HSE06 on r²SCAN+rVV10 geometries run on P6_3mc AlN, (0001) film at +2% biaxial strain (remark: this method missed its lab check) finished: calculated Eg = 5.20 eV
HSE06 on r²SCAN+rVV10 geometries run on anatase TiO2 supercell of 8 formula units with 1 Ti replaced by Ga and 1 H added interstitially, lowest arrangement found, stress-free, space group P1 (remark: not checked against measurements) finished: calculated Eg = 3.66 eV
PBEsol run on tetragonal (P42/nmc) Hf0.5Zr0.5O2 co-doped with 12.5 at.% Y and 12.5 at.% Ta (cation basis), stress-free, one quasi-random Hf12Zr12Y4Ta4O64 cell (remark: not checked against measurements) finished: calculated Eg (counting any defect levels) = 3.78 eV
HSE06 on r²SCAN+rVV10 geometries run on nonpolar orthorhombic Pbcn HfO2 co-doped with 3.12 cat.% Y and 3.12 cat.% Gd and charge-compensated by vacancies on 1.56% of the oxygen sites, stress-free, one quasi-random Hf30YGdO63 cell (remark: not checked against measurements; 4f levels left out) finished: calculated Eg (counting any defect levels) = 4.96 eV
r²SCAN+rVV10 run on monoclinic P21/c ZrO2 co-doped with Al (6.25%) and W (3.12%) on the cation sublattice, stress-free, one quasi-random Zr29Al2WO64 cell (remark: not checked against measurements) finished: calculated Eg (counting any defect levels) = 2.89 eV
r2SCAN run on tetragonal (P42/nmc) HfO2 co-doped with 9.38 at.% Y and 9.38 at.% P (cation basis), stress-free, one quasi-random Hf26Y3P3O64 cell (remark: not checked against measurements; the tetragonal cell is distorted, and is tetragonal only on average) finished: calculated Eg (counting any defect levels) = 4.81 eV
HSE06 on r²SCAN+rVV10 geometries run on polar Pca2₁ phase of HfO2 with 12.5 cat.% Gd and compensating vacancies on 3.12% of O sites, stress-free, one quasi-random Hf28Gd4O62 cell, uniform polarization reversal through the tetragonal structure (remark: 4f levels left out) finished: calculated Eg (at the transition state) = 5.56 eV
LDA run on GaN with 33.3% cation-site Y doping in the layered-hexagonal (h-BN-type) phase, layers held planar, clamped to the wurtzite phase's (0001) plane at +1% biaxial strain, one quasi-random Ga32Y16N48 cell (remark: the same calculation in HSE06 missed its lab check) finished: calculated Eg (counting any defect levels) = 1.54 eV
HSE06 on r²SCAN+rVV10 geometries run on 1L-WS2 on polar 1L-CuInP2Se6, 2×2 on 1×1 cells, the polar layer strained to fit, the polar layer's dipole towards WS2, which lies on its side with the Cu (remark: not checked against measurements) finished: calculated Eg = 2.18 eV
HSE06 on r²SCAN+rVV10 geometries run on polar Pca2₁ phase of HfO2 with 3.12 cat.% Co and compensating vacancies on 1.56% of O sites, stress-free, one quasi-random Hf31CoO63 cell (remark: not checked against measurements) finished: calculated Eg (counting any defect levels) = 4.38 eV
r2SCAN run on GaN with 16.7% cation-site Sc doping in the layered-hexagonal (h-BN-type) phase, layers held planar, clamped to the wurtzite phase's (0001) plane at +1% biaxial strain, one quasi-random Ga40Sc8N48 cell (remark: the same calculation in HSE06 missed its lab check) finished: calculated Eg (counting any defect levels) = 2.24 eV
HSE06 run on cation–anion codoped Pca2₁ ZrO2 (Sc on 6.25% of cation sites, F on 3.12% of anion sites), stress-free, one quasi-random Zr30Sc2O62F2 cell (remark: not checked against measurements) finished: calculated Eg (counting any defect levels) = 5.58 eV
HSE06 on r²SCAN+rVV10 geometries run on ZrO2 in the tetragonal P42/nmc structure with Ca replacing 9.38% of the cations, charge-balanced by vacancies on 4.69% of the O sites, stress-free, one quasi-random Zr29Ca3O61 cell (remark: not checked against measurements) finished: calculated Eg (counting any defect levels) = 5.61 eV
r²SCAN+rVV10//rev-vdW-DF2 run on monoclinic HfO2 (P21/c) (remark: on a k-mesh that can miss the band edges) finished: calculated Eg = 4.55 eV; vs measured: band gap 6.0 eV (monoclinic, approximate)
DD-PBE0 on r²SCAN+rVV10 geometries run on (Y, W) co-doped anatase TiO2 (2 Y_Ti + 1 W_Ti in 8 f.u.), lowest arrangement found, stress-free, space group P1 (remark: not checked against measurements; the anatase cell is partly reconstructed) finished: calculated Eg = 4.11 eV
HSE06 on r²SCAN+rVV10 geometries run on polar orthorhombic (Pca21) ZrO2 with Sc on 6.25% of the cation sites and compensating vacancies on 1.56% of the O sites, (001) film at +3% biaxial strain, one quasi-random Zr30Sc2O63 cell, uniform polarization reversal with oxygen crossing the cation planes, through Pbcm finished: calculated Eg (at the transition state) = 4.41 eV